Simulation summary

Crystal & Case & Functional & Remark & Result \\
\hline
silanol-terminated SiO$_{2}$(101) in the α-cristobalite structure, α$_{OH}$ = 4.9 OH/nm² (single silanols only) & reaction O-H* + HfCp(NMe2)3 → O-Hf(NMe2)3* + CpH (first ligand exchange), in-plane supercell area 1.63 nm² & HSE06-D3(BJ)//r2SCAN+rVV10 & r2SCAN+rVV10 missed its lab check on barriers; a higher saddle may lie on the way & activation energy from the adsorbed state 0.95 eV; relative energy of the transition state (zero = separated reactants) -0.18 eV \\
Si(100)-(2×1), with one F on each dimer atom & etch step (*Si)2(*SiF)SiF + HF(g) → (*Si)(*SiF)SiF2 + *SiH (HF breaking the Si-Si back bond; biaxially strained by -2%), 1.14 nm² cell & RPBE//r2SCAN+rVV10 & r2SCAN+rVV10 missed its lab check on barriers & activation energy from the adsorbed state 1.53 eV; transition state energy E$_{TS}$ referenced to the free reactants 1.57 eV; backward activation energy E$_{a}$,b 1.76 eV; effective barrier (largest energy rise from an earlier to a later state along the pathway) 1.57 eV \\